Simulation summary

Ir(111) covered by a quarter monolayer of fcc-hollow O in a (2×2) structure, band of the C-C stretch of CH bonded to two C and Ru (mixed with the bend of CH bonded to two C and Ru; the 2nd highest in wavenumber of 4 such; 5 modes per cell) at the reacting site after the step Ru(EtCp)2 → C14H17Ru* + H* (Ru(EtCp)2 dissociates at a C-H bond of an ethyl's CH3), cell area 1.0 nm²
functional: rev-vdW-DF2
remark: not checked against measurements; the product may have lower forms
infrared intensity (per cell, field normal to the surface): 1.0 km/mol